According to PET-OMAD-S (machine-learned potential), MgO (space group Fm-3m) (+1.2% biaxial strain in the (001) plane) has a strain energy E_s of 2.624 meV/atom and a ⟨σ_∥⟩ (tension positive) of 3.640 GPa. At the PET-OMAD-S (machine-learned potential) level, tetragonal AlBAs2 (space group P-4m2, #115) (+1% biaxial strain parallel to (001)) shows a strain energy E_s of 1.706 meV/atom and a ⟨σ_∥⟩ (tension positive) of 1.500 GPa. At the AIREBO (force field) level, C (space group Fd-3m) (-1% biaxial strain in the (001) plane) shows a strain energy E_s of 4.358 meV/atom and a ⟨σ_∥⟩ (tension positive) of -12.64 GPa. According to PET-OMat-S (machine-learned potential), Ni3Si (space group Pm-3m) (-2.4% uniaxial strain along [110]) has a strain energy E_s of 6.227 meV/atom and a uniaxial tensile stress (negative in compression) of -7.985 GPa. According to PET-OMat-S (machine-learned potential), perovskite cesium cadmium fluoride (+1% biaxial strain parallel to (001)) has a strain energy E_s of 1.169 meV/atom and a ⟨σ_∥⟩ (tension positive) of 0.962 GPa. At the SevenNet-l3i5 (machine-learned potential) level, zincblende aluminum arsenide (-3% [110] uniaxial strain) shows a strain energy E_s of 5.741 meV/atom and a uniaxial tensile stress (negative in compression) of -2.592 GPa. According to PET-OMat-S (machine-learned potential), cubic sodium selenoantimonate (+1.5% (001) biaxial strain, out-of-plane dimension fixed) has a strain energy E_s of 1.519 meV/atom and a ⟨σ_∥⟩ (tension positive) of 0.581 GPa. According to Vashishta (force field), zincblende indium phosphide (space group F-43m, #216) (uniaxially strained by +2.4% along [110], zero transverse strain) has a strain energy E_s of 5.097 meV/atom and a uniaxial tensile stress (negative in compression) of 2.636 GPa. According to PET-OMat-S (machine-learned potential), B1 strontium telluride (+0.8% biaxial strain parallel to (001)) has a strain energy E_s of 1.232 meV/atom and a ⟨σ_∥⟩ (tension positive) of 0.636 GPa. At the PBE+D3(BJ) level, zinc-blende ZnS (space group F-43m) (-2.4% uniaxial strain along [111]) shows a strain energy E_s of 3.703 meV/atom and a uniaxial tensile stress (negative in compression) of -2.477 GPa. At the MEAM (force field) level, rocksalt niobium carbide (space group Fm-3m, #225) (+1% biaxial strain parallel to (001)) shows a strain energy E_s of 4.149 meV/atom and a ⟨σ_∥⟩ (tension positive) of 5.491 GPa. According to PBE, rock-salt SrO (space group Fm-3m) (-1% biaxial strain in the (001) plane) has a strain energy E_s of 2.040 meV/atom and a ⟨σ_∥⟩ (tension positive) of -1.905 GPa. According to PET-MAD-S 1.6 (machine-learned potential), layered perovskite strontium orthotitanate (-0.5% [001] uniaxial strain) has a strain energy E_s of 0.237 meV/atom and a uniaxial tensile stress (negative in compression) of -1.077 GPa. According to SevenNet-l3i5 (machine-learned potential), trigonal Zn2CaSb2 (space group P-3m1, #164) (-0.5% biaxial strain parallel to (0001)) has a strain energy E_s of 0.293 meV/atom and a ⟨σ_∥⟩ (tension positive) of -0.358 GPa. At the PBE+D3(BJ) level, antifluorite sodium selenide (+1% (111) biaxial strain, out-of-plane dimension fixed) shows a strain energy E_s of 0.423 meV/atom and a ⟨σ_∥⟩ (tension positive) of 0.641 GPa. At the PBE level, hexagonal AuLaGe (space group P63mc, #186) (-0.75% biaxial strain parallel to (0001)) shows a strain energy E_s of 1.449 meV/atom and a ⟨σ_∥⟩ (tension positive) of -1.194 GPa. According to MEAM (force field), 6H-silicon carbide (space group P63mc, #186) (-0.8% [0001] uniaxial strain) has a strain energy E_s of 1.019 meV/atom and a uniaxial tensile stress (negative in compression) of -3.948 GPa. According to vdW-DF-cx, zincite (zinc oxide) (+1.5% [0001] uniaxial strain) has a strain energy E_s of 1.093 meV/atom and a uniaxial tensile stress (negative in compression) of 2.188 GPa. At the PBEsol level, BaCu2Se2 (space group I4/mmm) (-0.5% biaxial strain in the (001) plane) shows a strain energy E_s of 0.386 meV/atom and a ⟨σ_∥⟩ (tension positive) of -0.545 GPa. According to RPBE, tetragonal cadmium diarsenide (space group I4122, #98) (-2.4% (001) biaxial strain, out-of-plane dimension fixed) has a strain energy E_s of 8.924 meV/atom and a ⟨σ_∥⟩ (tension positive) of -1.758 GPa. According to PBE+D3, AlSb (space group F-43m) (+3% biaxial strain in the (110) plane, other dimensions held) has a strain energy E_s of 20.28 meV/atom and a ⟨σ_∥⟩ (tension positive) of 3.417 GPa. According to PBEsol, rocksalt lithium chloride (+3.6% (001) biaxial strain, out-of-plane dimension fixed) has a strain energy E_s of 8.897 meV/atom and a ⟨σ_∥⟩ (tension positive) of 2.406 GPa. According to r²SCAN, cubic strontium chloride (-4.5% [111] uniaxial strain) has a strain energy E_s of 5.774 meV/atom and a uniaxial tensile stress (negative in compression) of -1.364 GPa. According to rigid-ion Morse (force field), rutile tin dioxide (space group P42/mnm, #136) (-3% biaxial strain parallel to (001)) has a strain energy E_s of 28.94 meV/atom and a ⟨σ_∥⟩ (tension positive) of -13.43 GPa.